DFT results

We ran r2SCAN on HSE06 geometries on an In-site vacancy in cubic In₂O₃ (charge +2, spin 3/2, on the In site with 6 O at a mean 2.19 Å, about C2 symmetry, nucleus: In with 6 O at 2.15 to 2.24 Å, 4.79 Å from the atom with the most spin) (remark: a lower, rearranged state exists; the state is in doubt; the ground state is unsure; the sign means little, as η is near 1) and found that its quadrupole coupling eQVzz/h of ¹¹⁵In is -77.4 MHz.

When a Ga-site vacancy in InGaZnO₄ in P2/m (Ga and Zn ordered in rows, charge -2, spin 1/2, about Cs symmetry, nucleus: In with 6 O at 2.09 to 2.25 Å, 4.81 Å from the atom with the most spin, mean of 2 alike) is calculated with DD-PBE0 on HSE06 geometries (remark: this charge is never the stable one; a lower, rearranged state exists; the state is in doubt), the quadrupole coupling eQVzz/h of ¹¹⁵In is 195 MHz and the net spin on the atom (in its Voronoi cell) is 0.000 electrons.